Calculated properties

Compound; Case; Functional; Remark; Reaction energy to the adsorbed products, relative to the separated reactants [eV]
amorphous MoO3 with 4.1 OH per nm² (a model of molybdenum's native oxide); "reaction Ru(EtCp)2 → C14H17Ru* + H* (by C-H scission; Ru(EtCp)2 = bis(ethylcyclopentadienyl)ruthenium) at a full inhibitor layer of butylphosphonic acid (bound by BuPO3H2 + OH* → PC4H10O3* + H2O; 3.4 per nm²), less one molecule per cell,, 1.46 nm² cell"; rev-vdW-DF2//r2SCAN+rVV10; "not checked against measurements; its electronic state is in doubt; may be too low, as electrons probably enter the slab's coarsely sampled conduction band; one patch of a glass that a learned potential made; the reference layer relaxed to a lower form"; 0.23